Calculated properties

IrRhCa (space group Imma) by r²SCAN → hyperbolic window width 0.00 eV, ⟨ε2^inter⟩ (800–2500 nm) 51
InPd2Ba5 (space group I4/mcm) by r²SCAN → net magnetization 0.05 μB/atom